First-principles data

At the PBEsol level, Al1 Cu3 Pt4 (C2/m, no. 12) shows a DOS within ~0.4 eV of E_F of 0.455 states/eV per atom.
At the TASK level, Ir3S8 (R-3) shows a DOS within ~0.4 eV of E_F of 0.214 states/eV per atom.
At the r²SCAN level, Co4 Ni1 (I4/m, no. 87) shows a DOS within ~0.4 eV of E_F of 0.892 states/eV per atom, a spin polarization near the Fermi level of -71.36 %, a Voigt–Reuss–Hill shear modulus of 86.28 GPa, an aggregate Young's modulus Y (VRH) of 228.2 GPa, a single-crystal elastic constant C11 of 299.5 GPa and a single-crystal elastic constant C12 of 151.6 GPa.
At the r²SCAN level, C3 Mo1 Si3 Ti8 (Cm, no. 8) (middle pair) shows a DOS within ~0.4 eV of E_F of 0.507 states/eV per atom.
At the PBEsol level, the Bi_Sn defect in Ca4 P1 Sn1 (P4/mmm, no. 123) (1 in 4) shows a DOS within ~0.4 eV of E_F of 0.418 states/eV per atom.
At the r2SCAN+D3(BJ) level, Li substituting for Sn in Ti3Sn (Pm-3m) (1 in 8) shows a DOS within ~0.4 eV of E_F of 1.307 states/eV per atom.
At the rVV10 level, the Sb_Te⁰ defect (3-fold site) in Bi1 Sb2 Te4 (R-3m, no. 166) (28-atom cell) (remark: doubtful) shows a DOS within ~0.4 eV of E_F of 0.417 states/eV per atom.
According to HSE06, Ag4 Ga3 (Cm, no. 8) has a DOS within ~0.4 eV of E_F of 0.256 states/eV per atom.
At the HSE06 level, B6 Ni1 Ta8 (Amm2, no. 38) (middle pair) shows a DOS within ~0.4 eV of E_F of 0.387 states/eV per atom.
According to r2SCAN+rVV10, the Mo_Ti defect (site 1 of 3) in ordered Hf0.5Ti1.5CN (P4mm, no. 99) (1 in 12) has a DOS within ~0.4 eV of E_F of 0.304 states/eV per atom.
According to PBEsol, neutral antisite vanadium on the tantalum sublattice in N6 Nb4 Ta1 V1 (R3, no. 146) (48-atom cell) has a DOS within ~0.4 eV of E_F of 0.261 states/eV per atom.
According to LAK, Cs1 P2 Ru2 (I4/mmm, no. 139) has a DOS within ~0.4 eV of E_F of 0.434 states/eV per atom.
At the MS1 level, L21 TiCu2In shows a DOS within ~0.4 eV of E_F of 0.440 states/eV per atom.
According to PBEsol, Ca1 Pd4 Zn2 (I4/mmm, no. 139) has a DOS within ~0.4 eV of E_F of 0.394 states/eV per atom.
At the r²SCAN level, the V_Ga⁰ defect in Ga1 Si2 Ti5 (I4/mcm, no. 140) (32-atom cell) shows a DOS within ~0.4 eV of E_F of 1.091 states/eV per atom.
At the WC level, L12 Pt3In (Pm-3m, no. 221) shows a DOS within ~0.4 eV of E_F of 0.696 states/eV per atom.
According to HSE06, the Vac_V⁰ defect (next to 7 V and 1 Zn) in V7 Zn1 (R-3m, no. 166) (32-atom cell) has a DOS within ~0.4 eV of E_F of 0.803 states/eV per atom.
According to LDA, C3 N1 Se4 Y8 (R-3m, no. 166) has a DOS within ~0.4 eV of E_F of 0.174 states/eV per atom.
According to PBEsol, a neutral Hf-on-Rh antisite in HfMnIrRh (F-43m) (32-atom cell) has a DOS within ~0.4 eV of E_F of 0.545 states/eV per atom, a spin polarization near the Fermi level of -2.58 %, a net μ_spin per cell of 34.23 Bohr magnetons and a maximum local spin moment of 3.799 Bohr magnetons.
According to r²SCAN, the V_N⁰ defect in N1 O1 Ti6 (R-3, no. 148) (32-atom cell) has a DOS within ~0.4 eV of E_F of 0.668 states/eV per atom.
According to r²SCAN, the (100) surface of TiCu4 (Pnma) (6.7 Å film) has a DOS within ~0.4 eV of E_F of 0.616 states/eV per atom.
According to HSE06, Co3 Ir3 Ru1 (P63/m, no. 176) has a DOS within ~0.4 eV of E_F of 0.487 states/eV per atom, a spin polarization near the Fermi level of 3.41 % and a maximum local spin moment of 2.236 Bohr magnetons.
According to optB88-vdW, the Ga_As defect in As2 In1 Pd7 Sb2 (C2/m, no. 12) (1 in 8) has a DOS within ~0.4 eV of E_F of 0.387 states/eV per atom.
At the PBEsol level, the Pb_Ag defect in Ag2 Au10 La1 (P-1, no. 2) (1 in 4) shows a DOS within ~0.4 eV of E_F of 0.348 states/eV per atom.
According to r2SCAN+SOC, As substituting for Ge (next to 2 Ir and 2 Ni) in La2Ni3IrGe4 (Cmm2) (1 in 12) has a DOS within ~0.4 eV of E_F of 0.626 states/eV per atom.
According to HSE06, Al4 Ir1 Ni2 Rh1 (P4/mmm, no. 123) has a DOS within ~0.4 eV of E_F of 0.306 states/eV per atom.
At the r²SCAN level, the V_Al⁰ defect in Al3 Cu1 Ge2 Mg3 (P31m, no. 157) (27-atom cell) shows a DOS within ~0.4 eV of E_F of 0.246 states/eV per atom.
According to r2SCAN+SOC, the Al_As defect in ordered TaAs0.4P0.6 (P-6m2, no. 187) (1 in 6) has a DOS within ~0.4 eV of E_F of 0.291 states/eV per atom.
At the PBEsol level, Hf substituting for Cu in L12 AuCu3 (Pm-3m) (1 in 24) shows a DOS within ~0.4 eV of E_F of 0.325 states/eV per atom.
At the HSE06 level, the V_Ge⁰ defect (site 5 of 10) in C1 Ge10 Si5 (P1, no. 1) (32-atom cell) shows a DOS within ~0.4 eV of E_F of 0.120 states/eV per atom.
According to r2SCAN+SOC, the Nb_Ti defect in B1 Rh6 Ti2 (Fm-3m, no. 225) (1 in 8) has a DOS within ~0.4 eV of E_F of 0.523 states/eV per atom.
At the PBEsol level, Pb1 Sn3 Ti12 (Imm2, no. 44) shows a DOS within ~0.4 eV of E_F of 1.162 states/eV per atom, a Voigt–Reuss–Hill shear modulus of 42.33 GPa, an aggregate Young's modulus Y (VRH) of 114.1 GPa, a highest Γ-point phonon frequency of the simulation cell of 278.8 cm-1, an alloy formation enthalpy from the Cmcm parent compounds Ti3Sn and Ti3Pb of 0.539 meV per atom and a polycrystalline Poisson's ratio ν (Hill average) of 0.347.